DFT results

* a Si dangling bond (backed by three C) near the interface of nitrided SiO2 on the polar faces of 4H-SiC, 0.7 Å into the 4H-SiC from interface 1, the Si face, (0001), of 4H-SiC against nitrided SiO2, total charge 0, reaction: Si• + H2O → Si-OH + H: RPBE + transition-state theory with a kT/h prefactor (remark: one path at one site in one model; the bonds that change differ from those named; not checked against measurements) lg(k_f/s⁻¹), ZPE-corrected, at 125 °C 5.4, lg(k_f/s⁻¹), ZPE-corrected, at 400 °C 8.7, log10 k_r (s⁻¹, ZPE-corrected, T = 125 °C) 6.3, log10 k_r (s⁻¹, ZPE-corrected, T = 400 °C) 9.2
* an As dangling bond (backed by two Ga) near the interface of Al2O3 on As-terminated GaAs(001), 0.7 Å into the GaAs from interface 1, the upper As-terminated (001) face of GaAs against Al2O3, total charge 0, reaction: among the atoms of As• + H2O, a step that breaks O-H and forms As-H and Al-O: RPBE + transition-state theory with a kT/h prefactor (remark: one path at one site in one model; a more direct path may be much lower; the reactants have a lower arrangement; not checked against measurements) lg(k_f/s⁻¹), ZPE-corrected, at 125 °C 10.2, lg(k_f/s⁻¹), ZPE-corrected, at 400 °C 11.6
* •Si≡O3 defect near the interface of SiO₂ on Si-strained Si₀.₇₅Ge₀.₂₅(110), 4.3 Å into the amorphous SiO2 from interface 2, total charge 0, reaction: Si• + HF → Si-F + H: HSE06 + transition-state theory with a kT/h prefactor (remark: one path at one site in one model; not checked against measurements) lg(k_f/s⁻¹), ZPE-corrected, at 125 °C 5.0, lg(k_f/s⁻¹), ZPE-corrected, at 400 °C 8.5, log10 k_r (s⁻¹, ZPE-corrected, T = 125 °C) -9.9, log10 k_r (s⁻¹, ZPE-corrected, T = 400 °C) -0.3
* Si dangling bond back-bonded to two N and one O near the Si₂N₂O/Si(001) interface, 3.4 Å into the amorphous Si2N2O from interface 2, total charge 0, reaction: Si• + H2 → Si-H + H: r²SCAN+rVV10 + transition-state theory with a kT/h prefactor (remark: one path at one site in one model; the released atom ends up bonded, not free; not checked against measurements) lg(k_f/s⁻¹), ZPE-corrected, at 125 °C 4.5, lg(k_f/s⁻¹), ZPE-corrected, at 400 °C 8.2